Calculated properties

## CuMn2Fe3(PO4)6 in P1
r2SCAN+U results
electron mass parallel to the b-axis: 1.5 m_e
m_e* (16° from a*): 7.3 m_e
electron effective mass m_e* at 17° from c: 12 m_e

## Ba2PuO2(AsO4)2 in C2/m, no. 12
r²SCAN results
electron mass parallel to the b-axis: 3.3 m_e

## CaAg(SeO3)2 in C2/c, no. 15
r²SCAN results
electron mass parallel to the b-axis: 4.3 m_e

## ordered CsTe0.5S1.5 in P2_1/c, no. 14
r2SCAN+rVV10 results
electron mass parallel to the b-axis: 1.9 m_e
m_e* (19° from a*): 3.3 m_e
electron effective mass m_e* at 19° from c: 9.0 m_e